orthorhombic CaBi2SnO8 (space group #65) by r2SCAN meta-GGA (remark: without LO-TO splitting) → highest Γ-point phonon frequency 691 cm^-1
ZnF3 (space group R-3c) by r2SCAN meta-GGA (remark: without LO-TO splitting) → highest Γ-point phonon frequency 516 cm^-1
NiMnSc2O6 (space group P21/c) by r2SCAN+U (remark: without LO-TO splitting) → highest Γ-point phonon frequency 672 cm^-1
cubic CrRh3 (space group #221) by r2SCAN meta-GGA (remark: without LO-TO splitting) → highest Γ-point phonon frequency 233 cm^-1
Sc3ZnN (space group Pm-3m) by r2SCAN meta-GGA (remark: has imaginary modes; without LO-TO splitting) → highest Γ-point phonon frequency 473 cm^-1
tetragonal LaAgF4 (space group #123) by r2SCAN meta-GGA (remark: has imaginary modes; without LO-TO splitting) → highest Γ-point phonon frequency 375 cm^-1
tetragonal RuZn3 (space group #139) by r2SCAN meta-GGA (remark: without LO-TO splitting) → highest Γ-point phonon frequency 235 cm^-1
rhombohedral Zn3FeInO6 (space group #160) by r2SCAN+U (remark: without LO-TO splitting) → highest Γ-point phonon frequency 636 cm^-1